crystal  case  method  remark  result
O-assisted conversion of the EtCp ligand on Rh(211) (EtCp* + O* → cyclo[C(CHCH3)CHCHCHCH]* + OH*)  -  harmonic transition-state theory on rev-vdW-DF2  this method missed its lab check on barriers  lg(k_f/s⁻¹) at 200 °C, site-normalised, unit coverages 2.2; lg(k_f/s⁻¹) at 300 °C, site-normalised, unit coverages 4.0; lg(k_f/s⁻¹) at 400 °C, site-normalised, unit coverages 5.3; log10 of the reverse rate constant in s⁻¹ at 300 °C, per site at unit coverages -0.2
HCl* → Cl* + H* on Mo(321)  -  harmonic transition-state theory on rev-vdW-DF2  this method missed its lab check on barriers; no saddle, as the path falls straight to the products  log10 k_fwd (s⁻¹) at 200 °C 12.6; log10 k_fwd (s⁻¹) at 300 °C 12.6; log10 k_fwd (s⁻¹) at 400 °C 12.6; log10 of the reverse rate constant in s⁻¹ at 300 °C, per site at unit coverages -11.0; base-10 logarithm of the reactive sticking coefficient at 300 °C 0.0
the reaction Zn(acac)* → Zn* + acac* on Ir(111)  acac: acetylacetonate  harmonic transition-state theory on optB88-vdW//rev-vdW-DF2  the same calculation in rev-vdW-DF2 missed its lab check on barriers  log10 k_fwd (s⁻¹) at 200 °C 7.2; log10 k_fwd (s⁻¹) at 300 °C 8.3; log10 k_fwd (s⁻¹) at 400 °C 9.1; log10 of the reverse rate constant in s⁻¹ at 300 °C, per site at unit coverages 10.5
the reaction Ru(CO)2* → Ru(CO)* + CO* on Ru(0001) precovered with 7.9 CO per nm²  1.02 nm² cell  harmonic transition-state theory on RPBE//rev-vdW-DF2  an adsorbed state may be short-lived; the barrier may be too high, as the path starts above the reactants' lowest state  log10 k_fwd (s⁻¹) at 200 °C -1.3; log10 k_fwd (s⁻¹) at 300 °C 1.2; log10 k_fwd (s⁻¹) at 400 °C 2.9; log10 of the reverse rate constant in s⁻¹ at 300 °C, per site at unit coverages 9.6
the reaction CH3C(CH)CH2* → CH2C(CH)CH2* + H* on Al/Rh-terminated RhAl(110)  -  harmonic transition-state theory on RPBE//rev-vdW-DF2  -  log10 k_fwd (s⁻¹) at 200 °C 2.8; log10 k_fwd (s⁻¹) at 300 °C 4.5; log10 k_fwd (s⁻¹) at 400 °C 5.7; log10 of the reverse rate constant in s⁻¹ at 300 °C, per site at unit coverages 9.1
reaction Cu(hfac)* → Cu* + hfac* on Al-terminated θ-CuAl2(001)  hfac: hexafluoroacetylacetonate  harmonic transition-state theory on RPBE//rev-vdW-DF2  the surface itself rearranges; an earlier saddle may be higher  log10 k_fwd (s⁻¹) at 200 °C 8.4; log10 k_fwd (s⁻¹) at 300 °C 9.0; log10 k_fwd (s⁻¹) at 400 °C 9.4; log10 of the reverse rate constant in s⁻¹ at 300 °C, per site at unit coverages 7.9
loss of one Cl atom from adsorbed SiH2Cl2 to the surface, forming SiH2Cl* and Cl*, on Si-terminated CoSi2(111)  -  harmonic transition-state theory on rev-vdW-DF2  this method missed its lab check on barriers  log10 k_fwd (s⁻¹) at 200 °C 3.9; log10 k_fwd (s⁻¹) at 300 °C 5.3; log10 k_fwd (s⁻¹) at 400 °C 6.3; log10 of the reverse rate constant in s⁻¹ at 300 °C, per site at unit coverages -0.5; base-10 logarithm of the reactive sticking coefficient at 300 °C -7.7
decomposition CH3CHC* → CH2CHC* + H* over Si-terminated PtSi(011), indexed with b < a < c  -  harmonic transition-state theory on rev-vdW-DF2  this method missed its lab check on barriers; the surface itself rearranges  log10 k_fwd (s⁻¹) at 200 °C 4.1; log10 k_fwd (s⁻¹) at 300 °C 5.4; log10 k_fwd (s⁻¹) at 400 °C 6.4
decomposition of surface-bound CH2C(CH)OH to surface-bound CH2C(CH)O and hydrogen adatom on Cu(111)  -  harmonic transition-state theory on RPBE//rev-vdW-DF2  -  log10 k_fwd (s⁻¹) at 200 °C -0.7; log10 k_fwd (s⁻¹) at 300 °C 1.7; log10 k_fwd (s⁻¹) at 400 °C 3.4; log10 of the reverse rate constant in s⁻¹ at 300 °C, per site at unit coverages 6.9
scission of surface-bound CCCHCO into surface-bound CHCO and C2 on W(110)  -  harmonic transition-state theory on optB88-vdW//rev-vdW-DF2  the same calculation in rev-vdW-DF2 missed its lab check on barriers  log10 k_fwd (s⁻¹) at 200 °C 4.9; log10 k_fwd (s⁻¹) at 300 °C 6.4; log10 k_fwd (s⁻¹) at 400 °C 7.4; log10 of the reverse rate constant in s⁻¹ at 300 °C, per site at unit coverages -1.7
loss of one Br atom from adsorbed AlBr2 to the surface, forming AlBr* and Br*, on Al-terminated Al3Ta(110)  -  harmonic transition-state theory on r2SCAN+rVV10//rev-vdW-DF2  the same calculation in rev-vdW-DF2 missed its lab check on barriers  log10 k_fwd (s⁻¹) at 200 °C 5.0; log10 k_fwd (s⁻¹) at 300 °C 6.3; log10 k_fwd (s⁻¹) at 400 °C 7.2
the reaction CHCHCHCHCHC* → CHCHCH* + CHCHC* on N/Ti-terminated TiN(100)  -  harmonic transition-state theory on rev-vdW-DF2  this method missed its lab check on barriers; the saddle has no imaginary mode on a rigid slab  log10 k_fwd (s⁻¹) at 200 °C -6.4; log10 k_fwd (s⁻¹) at 300 °C -3.1; log10 k_fwd (s⁻¹) at 400 °C -0.8; log10 of the reverse rate constant in s⁻¹ at 300 °C, per site at unit coverages 7.6
reaction SiH2CH3* → CH3* + SiH2* on Si-terminated MnP-type RhSi(011) (axes b < a < c)  -  harmonic transition-state theory on RPBE//rev-vdW-DF2  -  log10 k_fwd (s⁻¹) at 200 °C 4.0; log10 k_fwd (s⁻¹) at 300 °C 5.5; log10 k_fwd (s⁻¹) at 400 °C 6.6; log10 of the reverse rate constant in s⁻¹ at 300 °C, per site at unit coverages 4.0
the reaction CH3CH2CH2* → CH3CHCH2* + H* on Si-terminated TaSi2(10-12)  -  harmonic transition-state theory on optB88-vdW//rev-vdW-DF2  the same calculation in rev-vdW-DF2 missed its lab check on barriers  log10 k_fwd (s⁻¹) at 200 °C 1.8; log10 k_fwd (s⁻¹) at 300 °C 3.7; log10 k_fwd (s⁻¹) at 400 °C 5.0; log10 of the reverse rate constant in s⁻¹ at 300 °C, per site at unit coverages 6.1
the reaction Al(C2H5)3Cl* → Al(C2H5)3* + Cl* on Al/Ir-terminated IrAl(110)  -  harmonic transition-state theory on RPBE//rev-vdW-DF2  a bond is so stretched that an adsorbate may be little more than its pieces  log10 k_fwd (s⁻¹) at 200 °C 10.0; log10 k_fwd (s⁻¹) at 300 °C 10.4; log10 k_fwd (s⁻¹) at 400 °C 10.7; log10 of the reverse rate constant in s⁻¹ at 300 °C, per site at unit coverages 4.1
the reaction Ru(acac)2(CO)2* → Ru(acac)(CO)2* + acac* on Al-terminated RuAl(100)  acac: acetylacetonate  harmonic transition-state theory on rev-vdW-DF2  this method missed its lab check on barriers  log10 k_fwd (s⁻¹) at 200 °C 9.7; log10 k_fwd (s⁻¹) at 300 °C 10.6; log10 k_fwd (s⁻¹) at 400 °C 11.2; log10 of the reverse rate constant in s⁻¹ at 300 °C, per site at unit coverages -8.9; base-10 logarithm of the reactive sticking coefficient at 300 °C 0.0
RuCl2_ads → RuCl_ads + Cl_ads step on the Ru/Si-terminated surface of CsCl-type RuSi(110)  -  harmonic transition-state theory on optB88-vdW//rev-vdW-DF2  the same calculation in rev-vdW-DF2 missed its lab check on barriers  log10 k_fwd (s⁻¹) at 200 °C 3.7; log10 k_fwd (s⁻¹) at 300 °C 5.4; log10 k_fwd (s⁻¹) at 400 °C 6.6; log10 of the reverse rate constant in s⁻¹ at 300 °C, per site at unit coverages 9.1
elementary step SiBrCl3* → SiBrCl2* + Cl* over the silicon-terminated (021) facet of C49-phase TiSi2 (axis convention a < c < b)  -  harmonic transition-state theory on r2SCAN+rVV10//rev-vdW-DF2  the same calculation in rev-vdW-DF2 missed its lab check on barriers  log10 k_fwd (s⁻¹) at 200 °C 4.7; log10 k_fwd (s⁻¹) at 300 °C 6.0; log10 k_fwd (s⁻¹) at 400 °C 7.0; log10 of the reverse rate constant in s⁻¹ at 300 °C, per site at unit coverages -5.3; base-10 logarithm of the reactive sticking coefficient at 300 °C -7.5
the reaction CH2CC* → CHCC* + H* on Ni(111)  -  harmonic transition-state theory on rev-vdW-DF2  this method missed its lab check on barriers  log10 k_fwd (s⁻¹) at 200 °C 4.3; log10 k_fwd (s⁻¹) at 300 °C 5.8; log10 k_fwd (s⁻¹) at 400 °C 6.9; log10 of the reverse rate constant in s⁻¹ at 300 °C, per site at unit coverages 6.6
surface dissociation step SiCl3I* + * → SiCl2I* + Cl* on Ni/Si-terminated NiSi(111)  -  harmonic transition-state theory on r2SCAN+rVV10//rev-vdW-DF2  the same calculation in rev-vdW-DF2 missed its lab check on barriers  log10 k_fwd (s⁻¹) at 200 °C 4.2; log10 k_fwd (s⁻¹) at 300 °C 5.8; log10 k_fwd (s⁻¹) at 400 °C 7.0; log10 of the reverse rate constant in s⁻¹ at 300 °C, per site at unit coverages -9.9; base-10 logarithm of the reactive sticking coefficient at 300 °C -5.9
decomposition SiH2CH2CHCH2* → SiHCH2CHCH2* + H* over Si-terminated IrSi(011), indexed with b < a < c  -  harmonic transition-state theory on optB88-vdW//rev-vdW-DF2  the same calculation in rev-vdW-DF2 missed its lab check on barriers  log10 k_fwd (s⁻¹) at 200 °C 10.2; log10 k_fwd (s⁻¹) at 300 °C 10.7; log10 k_fwd (s⁻¹) at 400 °C 11.1; log10 of the reverse rate constant in s⁻¹ at 300 °C, per site at unit coverages 9.5
reaction chain-C6* → CCCCC* + C* on Al/Ni-terminated NiAl(110)  chain-C6: a chain of bare carbon atoms  harmonic transition-state theory on RPBE//rev-vdW-DF2  -  log10 k_fwd (s⁻¹) at 200 °C -5.0; log10 k_fwd (s⁻¹) at 300 °C -2.1; log10 k_fwd (s⁻¹) at 400 °C 0.0; log10 of the reverse rate constant in s⁻¹ at 300 °C, per site at unit coverages 1.1
the reaction TiCpCl3* + AlH(CH3)2* → TiCpCl2* + AlH(CH3)2Cl* on Al-terminated Al3Ti(110)  -  harmonic transition-state theory on RPBE//rev-vdW-DF2  -  lg(k_f/s⁻¹) at 200 °C, site-normalised, unit coverages 1.9; lg(k_f/s⁻¹) at 300 °C, site-normalised, unit coverages 3.4; lg(k_f/s⁻¹) at 400 °C, site-normalised, unit coverages 4.6; log10 of the reverse rate constant in s⁻¹ at 300 °C, per site at unit coverages 1.4
reaction cyclo[CH2CH2CH2CHCH]* → cyclo[CH2CH2CHCHCH]* + H* on Mo/Si-terminated tetragonal MoSi2(110)  -  harmonic transition-state theory on r2SCAN+rVV10//rev-vdW-DF2  the same calculation in rev-vdW-DF2 missed its lab check on barriers  log10 k_fwd (s⁻¹) at 200 °C 7.1; log10 k_fwd (s⁻¹) at 300 °C 8.1; log10 k_fwd (s⁻¹) at 400 °C 8.8; log10 of the reverse rate constant in s⁻¹ at 300 °C, per site at unit coverages 8.6; base-10 logarithm of the reactive sticking coefficient at 300 °C 0.0